Calculated properties

With r2SCAN+U, we obtain for KDyCu6O8 (space group Pm-3) (remark: 4f moments left out) a magnetic moment of 0.0 μB/atom.

Calculations on antiperovskite La3InO with r²SCAN yield a V/N of 26 Å³ per atom.

With HSE06, with r2SCAN's spin-orbit correction, we obtain for K5Te3 (space group I4/m) a calculated photodiode E_g of 0.80 eV.

With r2SCAN+rVV10, from the Fermi surface, we obtain for ZrCoGe2 (space group P4/nmm) a mean intraband plasma frequency of 3.97 eV.

With AMSET (on r2SCAN's bands), we obtain for Ba6BiP3 (space group P2_1/m) an electron mobility in the photodiode of 22.8 cm² V⁻¹ s⁻¹ and a mobility μ_p of holes in the photodiode material of 17.1 cm² V⁻¹ s⁻¹.

Calculations on Y6As5 (space group C2/m) with GGA-PBEsol yield a magnetic moment of 0.0 μB/atom.

With HSE06, we obtain for InAsS4 (space group I-4) a HSE06 Fermi surface complexity factor for electrons of 1, a smallest principal electron effective mass (HSE06) of 0.65 mₑ, a largest principal electron effective mass (HSE06) of 0.97 mₑ, a min[E_CB2(k) − E_CB1(k)] for k near the CBM (HSE06) of 1.2 eV, an assured n-type complexity factor calculated with the HSE06 hybrid functional of 1 and an assured electron density-of-states effective mass (HSE06) of 0.82 mₑ.

Calculations on Zn2GeS4 (space group I-4) with HSE06 with spin-orbit coupling where it matters, at 300 K yield an electron density-of-states effective mass (HSE06) of 0.27 mₑ.

With r2SCAN+rVV10, we obtain for La3ScSe6 (space group R-3) a κ_lat along the a axis at room temperature from the phonon Boltzmann equation in r2SCAN of 2.03 W/m·K, a lattice thermal conductivity along the b axis at room temperature (BTE, r2SCAN) of 2.03 W/m·K, a phonon thermal conductivity along the c axis at room temperature from r2SCAN Boltzmann transport calculations of 1.45 W/m·K, a cutoff MFP giving half of the total lattice thermal conductivity at room temperature by the BTE with the r2SCAN meta-GGA of 47.9 nm, an isotopically pure average lattice thermal conductivity at room temperature (r2SCAN, BTE) of 1.85 W/m·K and a fractional four-phonon contribution to the inverse lifetime of heat-carrying phonons at room temperature from Boltzmann transport theory at the r2SCAN level of 6.4 %.

Calculations on Na3BaGe3 (space group P6_3/m) with r²SCAN yield a ρ_calc of 3.35 g/cm3, an energy above the lowest-energy combination of other phases of 13 meV atom⁻¹, a cohesive energy of 2.77 eV/atom and a density of states at the Fermi level of 0.38 per eV per atom.

Calculations on Sc4C5 (space group Pbam) with r²SCAN yield a magnetic moment of 0.0 μB/atom.

With anisotropic Eliashberg theory in r2SCAN, we obtain for CsCl-type ScPd an anisotropic Eliashberg T_c (r2SCAN, with any spin-orbit correction) of 0.0 K.